1. Nb4GeC2Sb (P-6m2): PET-OMAD-S (machine-learned potential) (remark: without LO-TO splitting) highest Γ-point phonon frequency 607 cm^-1
2. Pd-Au-In-Sn compound PdAu3In3Sn3 (P3m1), (11-20) surface plane, 4.4 Å film: r2SCAN DOS within ~0.2 eV of EF 0.516 states/eV per atom
3. BiSbOS2 (Cmme), Se_S center (4-fold site), 1 in 12: rMS-RPBEl (remark: doubtful: it includes the strain energy of another functional's geometry) substitution energy -0.07 eV
4. europium iridium silicide EuIr2Si2 (I4/mmm), (1 0 0) surface plane, 4.1 Å film: PBEsol net magnetization 1.36 μB/atom
5. Sc3Au2Al4 (C2/m): HISS+SOC DOS within ~0.4 eV of EF 0.404 states/eV per atom
6. ordered Sc0.4Ga0.2Al0.4N (R3m): optB86b-vdW theoretical largest gap near EF 1.068 eV, theoretical gap between the highest occupied and lowest unoccupied levels 1.068 eV
7. Ta-Ru compound Ta6Ru7 (R-3m), neutral Vac_Ta center (16-fold site), 52-atom cell: SCAN+rVV10 DOS within ~0.4 eV of EF 1.048 states/eV per atom
8. scandium indium selenide ScInSe2 (R3m), (11-20) surface plane, 5.7 Å film: HSE06 theoretical energy gap 1.64 eV
9. yttrium scandium aluminum nitride YSc4AlN6 (Cm): HSE06 theoretical largest gap near EF 1.251 eV, theoretical gap between the highest occupied and lowest unoccupied levels 1.251 eV
10. Co-Ni-Cu compound CoNiCu4 (P3m1): PET-OMat-S (machine-learned potential) ΔEf 0.03 eV atom⁻¹
11. Mg2SiTe4 (I-42m): r2SCAN length of lattice vector a 6.635 Å, cell length c 11.04 Å
12. Ag2TlAsS4 (I222), (010) surface, 16.9 Å film: r2SCAN+SOC (remark: doubtful: it includes the strain energy of another functional's geometry) specific surface energy 0.19 J m-2